Calculated properties

formula  case  method  remark  result
amorphous In-Ga-Zn-O (In:Ga:Zn = 5:1:3)  O atom (bonded to 2 In and 2 Zn at 1.98 to 2.17 Å), melt-quench model no. 2, without defects  HSE06 on r²SCAN geometries  such values missed their lab check; a learned potential made the glass  NQCC C_Q for ¹⁷O -0.81 MHz
4H-SiC  Si self-interstitial (Si$_{\mathrm{i}}$), 4H polytype, charge 0, on the Si site with 4 C at 1.89 to 1.90 Å, atom: Si with 4 C at 1.88 to 1.95 Å and 1 Si at 2.40 Å, bonded to the defect's own Si  r²SCAN ΔSCF  such values missed their lab check; the frozen core may make Si's shifts 10 to 20% too large  Si 2p XPS chemical shift vs. the equivalent site in the defect-free crystal 0.08 eV; Si 2p core-level shift with respect to the site-averaged pristine bulk value 0.06 eV; initial-state component of the silicon 2p XPS chemical shift, referenced to the same crystallographic site in the defect-free host 0.23 eV; screening contribution to the Si 2p binding-energy shift with respect to the corresponding site in the pristine crystal -0.15 eV
TiN(001)–monoclinic HfO$_2$(010)–TiN(001) sandwich structure  La on Hf's site (2.8 Å into the monoclinic HfO2(010) from the electrode's outer plane; nearest its centre are La at 0.0 Å, O at 2.2 Å and O at 2.4 Å) in a stack  PBEsol on r²SCAN geometries  atoms' shifts narrowly missed their lab check; one small model of the interface; the stack has a lower, rebuilt form  defect-induced initial-state N 1s CLS of a single atom at 2.8 Å from the centre of the defect -0.01 eV; defect-induced initial-state Ti 2p CLS of a single atom at 3.3 Å from the centre of the defect 0.02 eV; defect-induced initial-state Hf 4f CLS of a single atom at 3.3 Å from the centre of the defect -0.08 eV; defect-induced initial-state Ti 2p CLS of a single atom at 3.4 Å from the centre of the defect 0.02 eV; change in Hf 4f binding energy on introducing the defect (initial-state model, single atom, lower in value of 2 kinds of site 3.5 Å from the defect centre) -0.25 eV; defect-induced initial-state Hf 4f binding-energy shift for one atom 3.5 Å from the defect center (higher-valued of 2 site types at that distance) -0.09 eV
the reaction Ni(iPr-amd)2* → Ni(CH3CH(CH2)NC(CH3)NCH(CH3)CH3)(iPr-amd)* + H* on Al/Ni-terminated NiAl(110) precovered with 21.9 Ni per nm²  1.64 nm² cell, iPr-amd: N,N'-diisopropylacetamidinate  rev-vdW-DF2  the barrier may be far too high, as the path may not begin at the reactant's lowest pose  breaking C-H bond distance at the TS 1.57 Å; modulus of the imaginary harmonic frequency of the transition structure on a rigid slab 924 cm^-1; total net Bader charge of the adsorbed species in the TS geometry -0.25 e; ZPE difference between transition state and initial state -0.14 eV